Computed values

RPBE-D3//r²SCAN+rVV10 gives SiHMe3 adsorbed on hydroxylated bixbyite In2O3(111), with 3.4 bridging OH per nm² (coverage 0.56 per nm², reacted: split into SiC3H9 (on O) and H (on O), 1 Si-H bond opened) (remark: not checked against measurements; electrons probably enter the slab's conduction band, so it's sensitive to the cell and method; other products may be lower) a reactive chemisorption energy, gas-phase reference (negative = exothermic) of -1.43 eV.
RPBE-D3//r²SCAN+rVV10 gives Zr(NMe2)4 adsorbed on hydroxylated monoclinic HfO2(001), with 7.6 bridging OH per nm² (coverage 0.95 per nm², reacted: ZrC8H26N4 (with H2 from the surface, on O)) (remark: not checked against measurements; other products may be lower) a reactive chemisorption energy, gas-phase reference (negative = exothermic) of -2.80 eV.
r²SCAN+rVV10 gives SiMe3Cl adsorbed on fluorinated bixbyite Y2O3(111), with 9.3 F per nm² (coverage 0.52 per nm², reacted: split into SiC3H9 (on O) and Cl (on Y), 1 Si-Cl bond opened) (remark: not checked against measurements; one of several forms of this termination; other products may be lower) a reactive chemisorption energy, gas-phase reference (negative = exothermic) of -1.96 eV.
rev-vdW-DF2 predicts that the CF2 adsorbate on a bare (001)-oriented slab of β-Mo2N-structured tetragonal W2N (coverage 0.68 per nm², reacted: split into CF (on W) and F (on W), 1 C-F bond opened) (remark: the same calculation in r2SCAN+rVV10 missed its lab check; the surface is metastable, as it has a lower form; other products may be lower) has a reactive chemisorption energy, gas-phase reference (negative = exothermic) of -4.98 eV.
rev-vdW-DF2//r²SCAN+rVV10 predicts that GaEt3 adsorbed on Ge(100)-(2×1), with one Cl on each dimer atom (coverage 0.78 per nm², reacted: split into GaC4H10Cl (with Cl from the surface, on Cl) and C2H5 (on Ge), 1 Ga-C bond opened) (remark: not checked against measurements; other products may be lower) has a reactive chemisorption energy, gas-phase reference (negative = exothermic) of -1.53 eV.
HSE06-D3//r²SCAN+rVV10 predicts that an N adatom on α-cristobalite SiO2(101) bearing 4.9 nm⁻² NH2 groups (coverage 0.61 per nm², reacted: N2H2 (with NH2 from the surface, on Si)) (remark: not checked against measurements; the surface is metastable, as it has a lower form; other products may be lower) has a reactive chemisorption energy, gas-phase reference (negative = exothermic) of -2.55 eV.
RPBE gives F2 on pristine TiN(111) with an outermost Ti layer (coverage 1.08 per nm², reacted: split into 2 × F (on Ti), 1 F-F bond opened) (remark: the same calculation in r2SCAN+rVV10 missed its lab check; the slab's magnetism is unchecked) a reactive chemisorption energy, gas-phase reference (negative = exothermic) of -9.99 eV.
ωB97M-V//r²SCAN+rVV10 predicts that trisilylamine adsorbed on bare AlN(10-10) (coverage 1.08 per nm², reacted: split into Si3NH7 (on N) and 2 × H (on Al), 2 Si-H bonds opened) (remark: not checked against measurements; other products may be lower) has a reactive chemisorption energy, gas-phase reference (negative = exothermic) of -5.40 eV.
vdW-DF2 gives AlMe2(OiPr) adsorbed on W(110), with half a layer of O in threefold hollows (2×1) (coverage 0.88 per nm², reacted: split into AlC4H10O (on O and W) and CH3 (on W), 1 Al-C bond opened) (remark: not checked against measurements; counts from the monomer, though the vapour can be largely dimers; other products may be lower) a reactive chemisorption energy, gas-phase reference (negative = exothermic) of -1.85 eV.
HSE06-D3//r²SCAN+rVV10 predicts that AlMe2(OiPr) adsorbed on bare GaN(10-10) (coverage 1.01 per nm², reacted: split into AlC4H10O (on Ga and N) and CH3 (on Ga), 1 Al-C bond opened) (remark: not checked against measurements; counts from the monomer, though the vapour can be largely dimers; other products may be lower) has a reactive chemisorption energy, gas-phase reference (negative = exothermic) of -4.25 eV.
rev-vdW-DF2//r²SCAN+rVV10 predicts that SiHCl3 adsorbed on hydroxylated wurtzite ZnO(0001), with 5.6 bridging OH per nm² (coverage 0.92 per nm², reacted: split into SiHCl2 (on O) and Cl (on Zn), 1 Si-Cl bond opened) (remark: not checked against measurements; the slab has an unscreened polarization field; other products may be lower) has a reactive chemisorption energy, gas-phase reference (negative = exothermic) of -2.99 eV.
ωB97M-V//r²SCAN+rVV10 predicts that clean GaAs(110) with adsorbed Cl2 (coverage 0.74 per nm², reacted: split into Cl (on As) and Cl (on Ga), 1 Cl-Cl bond opened) (remark: the same calculation in r2SCAN+rVV10 missed its lab check; other products may be lower) has a reactive chemisorption energy, gas-phase reference (negative = exothermic) of -3.36 eV.
ωB97M-V//r²SCAN+rVV10 predicts that BuSH adsorbed on bare monoclinic ZrO2(-111) (coverage 0.75 per nm², reacted: split into C4H9S (on Zr) and H (on O), 1 S-H bond opened) (remark: not checked against measurements; other products may be lower) has a reactive chemisorption energy, gas-phase reference (negative = exothermic) of -1.83 eV.
vdW-DF2 predicts that adsorbed Cl2 on θ-phase TaN(0001) with every next-layer N site taken by NH (coverage 1.12 per nm², reacted: split into 2 × Cl (unbound), 1 Cl-Cl bond opened) (remark: not checked against measurements; an idealized termination; other products may be lower) has a reactive chemisorption energy, gas-phase reference (negative = exothermic) of -1.43 eV.
ωB97M-V//r²SCAN+rVV10 predicts that Ta(NtBu)(NEt2)3 adsorbed on Si(100)-(2×1), with one F on each dimer atom (coverage 0.42 per nm², reacted: TaC16H39N4F (with F from the surface, on Si)) (remark: not checked against measurements; other products may be lower) has a reactive chemisorption energy, gas-phase reference (negative = exothermic) of -1.67 eV.
vdW-DF2 gives InMe3 adsorbed on bare Au(111) (coverage 0.86 per nm², reacted: split into InC2H6 (on Au) and CH3 (on Au), 1 In-C bond opened) (remark: the same calculation in r2SCAN+rVV10 missed its lab check; the real surface's reconstruction is left out; other products may be lower) a reactive chemisorption energy, gas-phase reference (negative = exothermic) of -1.03 eV.